formula & symmetry & method & mixing enthalpy with respect to P42/nmc HfO$_{2}$ and P42/nmc ZrO$_{2}$ [meV/atom] \\
\hline
ordered Hf$_{0.5}$Zr$_{0.5}$O$_{2}$ & I4$_{1}$/a, #88 & DFT-LDA & 1.101 \\